{"compound": "antifluorite lithium telluride", "method": "PBEsol", "average κ_L at 300 K [W/mK]": 8.902, "Tr(κ_L)/3 at 300 K with zero isotopic mass variance [W/mK]": 9.673}
{"compound": "Ga2InP3", "space_group": "C2/m", "method": "PET-OMAD-S (machine-learned potential)", "average κ_L at 300 K [W/mK]": 17.61, "Tr(κ_L)/3 at 300 K with zero isotopic mass variance [W/mK]": 17.80}
{"compound": "ordered Zn0.5Hg0.5Se", "space_group": "P-4m2", "method": "PET-MAD-S 1.6+D3(BJ) (machine-learned potential)", "average κ_L at 300 K [W/mK]": 1.504, "phonon thermal conductivity perpendicular to the c-axis at 300 K [W/mK]": 1.788, "κ_L,c(300 K) [W/mK]": 0.937, "Tr(κ_L)/3 at 300 K with zero isotopic mass variance [W/mK]": 1.516}
{"compound": "AlGaPSb", "space_group": "Pmm2", "system": "(010)-plane biaxial strain: +1%", "method": "PET-MAD-S 1.6 (machine-learned potential)", "average κ_L at 300 K [W/mK]": 25.60, "Tr(κ_L)/3 at 300 K with zero isotopic mass variance [W/mK]": 26.26}
{"compound": "ordered Sc0.5Al0.5N", "space_group": "R3m", "system": "P = 12 GPa", "method": "PET-OMAD-S (machine-learned potential)", "average κ_L at 300 K [W/mK]": 86.23, "phonon thermal conductivity perpendicular to the c-axis at 300 K [W/mK]": 102.4, "κ_L,c(300 K) [W/mK]": 53.97, "Tr(κ_L)/3 at 300 K with zero isotopic mass variance [W/mK]": 86.31}
{"compound": "ordered AlAs0.5Sb0.5", "space_group": "P3m1", "system": "(10-10)-plane biaxial strain: -2.4%", "method": "PET-MAD-S 1.6 (machine-learned potential)", "average κ_L at 300 K [W/mK]": 35.69, "phonon thermal conductivity perpendicular to the c-axis at 300 K [W/mK]": 38.37, "κ_L,c(300 K) [W/mK]": 30.35, "Tr(κ_L)/3 at 300 K with zero isotopic mass variance [W/mK]": 36.33}
{"compound": "Fe4Nb3Sb4V", "space_group": "P-43m", "method": "PBEsol", "average κ_L at 300 K [W/mK]": 17.61, "Tr(κ_L)/3 at 300 K with zero isotopic mass variance [W/mK]": 17.72}
{"compound": "boron subphosphide", "space_group": "R-3m", "system": "P = 15 GPa", "method": "PET-MAD-S 1.6 (machine-learned potential)", "average κ_L at 300 K [W/mK]": 168.9, "phonon thermal conductivity perpendicular to the c-axis at 300 K [W/mK]": 182.2, "κ_L,c(300 K) [W/mK]": 142.2, "Tr(κ_L)/3 at 300 K with zero isotopic mass variance [W/mK]": 189.9, "experimental value": "B6P (R-3m) at ambient pressure: thermal conductivity = 0.38 W/(cm K) (polycrystal, 298 K, impure oligocrystalline sample); B6P (rhombohedral, R-3m) at ambient pressure: thermal conductivity = 0.38 W/(cm K); B6P (boron carbide type, R-3m) at ambient pressure: thermal conductivity = 38 W/(m K) (polycrystal, 300 K)"}